We ran r2SCAN meta-GGA on tetragonal Ir3CuZn4 in I4/mmm, no. 139 and found that its density of states within about 0.4 eV of the Fermi level is 0.397 states/eV per atom.

We ran r2SCAN meta-GGA on Ga_Pb in hexagonal Th5Pb3 in P63/mcm, no. 193 (substituted fraction x = 1/12) and found that its density of states within about 0.4 eV of the Fermi level is 0.801 states/eV per atom.